Computed values

With optB88-vdW, we obtain for F-site O (OF) in InCsF₃ (space group R-3) (1 in 18) (remark: doubtful) a net spin magnetization integrated over the cell of 0.112 Bohr magnetons and a largest local magnetic moment (spin contribution) of 0.048 Bohr magnetons.

With r2SCAN+D3(BJ), we obtain for OsHBr2Cl4 (space group C2/m) a volume of 25 Å³/atom.

With optB88-vdW, we obtain for neutral antisite Al on the Ga sublattice (AlGa) (site 2 of 2) in Al₃Ga₄Sb₇ (space group P1) (28-atom cell, from the pure elements) an E_f of -0.3 eV.

With vdW-DF-cx, we obtain for a (11-20) slab of NiCo₃Rh₂ (space group P3m1) (7.7 Å film) a work function of 4.3 eV.

With LDA, we obtain for a neutral O interstitial defect (Oᵢ) in ScSe (space group P6₃/mmc) (36-atom cell, Sc-rich) (remark: doubtful: it includes the strain energy of another functional's geometry) an E_f of -3.3 eV.

With LDA, we obtain for Si-site Bi (BiSi) (next to 2 Co and 2 Ni) in NiCo₃Si₈ (space group P4/mmm) (1 in 32) (remark: doubtful: it includes the strain energy of another functional's geometry) an energy of substitution of 3.4 eV.

With PET-MAD-S 1.6 (machine-learned potential), we obtain for Bi₃La₇N₂ (space group Cmmm) a lowest optical-branch frequency at the BZ center (negative for an imaginary mode) of 27.48 cm⁻¹.

With r2SCAN+rVV10, we obtain for I-site Te (TeI) (site 2 of 4) in MoI₃ (space group Pmmn) (1 in 24) a unit-cell edge length a of 6.513 Å, a unit-cell parameter b of 12.31 Å, a length of lattice vector c of 7.133 Å, a ⟨d⟩ from the doped site to its 2 NNs of 2.665 Å and a per-atom volume change ΔV/V0 of -0.564 %.

With SG4, we obtain for Cu₂GeTe₃ (space group Cm) a density of states within about 0.4 eV of the Fermi energy of 0.237 states/eV per atom.

With r2SCAN+D3(BJ), we obtain for Se-site Cl (ClSe) (site 1 of 4) in Ga₃In₃S₂Se₄ (space group P3m1) (1 in 12) (remark: doubtful) a net spin magnetization integrated over the cell of 0.365 Bohr magnetons and a largest local magnetic moment (spin contribution) of 0.027 Bohr magnetons.

With r2SCAN+rVV10, we obtain for Mo-site vanadium in MoW₂S₄Se₂ (space group P-6m2) (1 in 4) an energy of substitution of 0.1 eV.

Calculations on PtTaSe₃Te (space group Cm) with r2SCAN+D3(BJ) yield a volume of 24 Å³/atom.

With PBEsol, we obtain for V₃SrO₇ (space group Pmmn) a largest local magnetic moment (spin contribution) of 0.736 Bohr magnetons.

With LDA, we obtain for Al₃V₂ (space group P4/m) a density of states within about 0.4 eV of the Fermi energy of 0.734 states/eV per atom.

Calculations on NbTa₂Se₁₂I (space group P-42₁c) with r²SCAN (remark: doubtful: the cells may differ in a second way, such as a distortion that only some of them made, so their differences needn't come from the stated change) yield a mixing enthalpy with respect to P4/mnc Nb₃Se₁₂I and P4/mnc Ta₃Se₁₂I of -5.158 meV/atom.

Calculations on a neutral Mo vacancy (VMo) in MoTiB₄ (space group P6/mmm) (24-atom cell) with r²SCAN yield an average outward movement of the atoms coordinating the defect site of -0.053 Å and a greatest distance moved by any host atom of 0.060 Å.

With PBEsol, we obtain for TbLiSe₂ (space group R-3m) a largest local magnetic moment (spin contribution) of 5.859 Bohr magnetons.

Calculations on the (100) surface of SrGeV2O8 (space group C2/m) (8.4 Å film) with MGGAC yield a calculated energy gap of 1.5 eV.

Calculations on a (110) slab of Bi₂In₂CuAg (space group F222) (7.2 Å film) with HSE06 (remark: doubtful) yield a density of states within about 0.2 eV of the Fermi energy of 0.349 states/eV per atom.

Calculations on Mn2Pd3AgAu5 (space group Cm) with PBEsol yield an average nearest-neighbor distance around Au (CN = 12) of 2.810 Å and an average nearest-neighbor distance around Ag (CN = 12) of 2.820 Å.

With HSE06, we obtain for a neutral Ti vacancy (VTi) (site 2 of 3) in Ti₅C₃P₂ (space group R-3m) (40-atom cell, from the pure elements) (remark: doubtful: it includes the strain energy of another functional's geometry) an E_f of 6.1 eV.

With PBEsol, we obtain for a (010) slab of ordered AlAs₀.₆Sb₀.₄ (space group Cm) (8.3 Å film) an ionization energy of 5.1 eV.

With r²SCAN, we obtain for the (100) surface of Ru2ZnO6 (space group P42/mnm) (9.1 Å film) a surface energy per unit area of 1.2 J/m^2.

Calculations on RbBS₃ (space group P2₁/c) with r2SCAN+D3(BJ) yield a heat of formation of -0.9 eV atom⁻¹.